When an O atom (bonded to 2 In and 2 Ga; 3.42 Å from the defect) at an O vacancy holding one H (charge -1; as H on metal; the missing O was bonded to 2 In and 1 Ga; nearest metals In at 1.4 Å, In at 2.1 Å, Ga at 2.7 Å, Ga at 3.2 Å and Zn at 3.2 Å) in amorphous InGaZnO4 of low density (5.53 g/cm³) is calculated with HSE06 on r2SCAN geometries (remark: such values missed their lab check; a learned potential made the glass; it may ionize in a larger cell; metals trap two of the electrons, and in HSE06 such forms are almost never as stable as charge +1), the ¹⁷O quadrupolar coupling constant C_Q is -3.23 MHz.